Calculated properties

Calculations on Cd2Mg2SSe3 (P3m1) with HSE06 yield a density of 4.206 g/cm³, a mean distance to the nearest neighbour of 2.560 Å, a lattice constant a of 4.244 Å, a lattice constant c of 13.73 Å and a mean distance from the Mg site to its 4 nearest neighbours of 2.566 Å.

With r²SCAN, we obtain for Sr2AlNbO6 (Fm-3m) (+1% biaxial strain in the (110) plane) a density of 5.425 g/cm³, a mean distance to the nearest neighbour of 2.092 Å, a shortest distance from Nb to its first shell of neighbours of 1.986 Å, a longest distance from Nb to its first shell of neighbours of 1.995 Å and a strain normal to the (110) plane of -0.587 %.